## bare Ir(111) slab, C atom (in C7H9; bonded to 3 H and C) of the adsorbed product of the step Ru(EtCp)2 → Ru(EtCp)* + EtCp*, adsorption density 0.98 nm⁻²
r²SCAN ΔSCF on r²SCAN+rVV10 geometries results
remark: its lab check passed, but had no case like this; the product may have lower forms
BE(C 1s) relative to the Fermi edge with single-line experimental calibration: 284.42 eV

## ZrSi$_2$ (space group Cmcm, orthorhombic), C hopping between interstitial positions, migration saddle of highest energy along [001], C surrounded by 2 Si and 1 Zr, off-site Si host atoms
r²SCAN results
remark: rough, from a coarse k-mesh
relaxation volume: 11.5 Å3